Calculated properties

Crystal & System & Functional & Remark & ν_min(N) (lowest of 3 modes, fixed host) [cm-1] & ν_mid(N) (middle of 3 modes, fixed host) [cm-1] & ν_max(N) (highest of 3 modes, fixed host) [cm-1] \\
\hline
adatom of nitrogen on the TaSi2(10-12) surface terminated by silicon atoms & N coverage 9.8 atoms/nm² (10 per cell), most weakly bound adatom at its most stable site, the rest staying adsorbed & rev-vdW-DF2 & the layer reconstructs the surface, and other reconstructions may be lower & 338 & 449 & 889 \\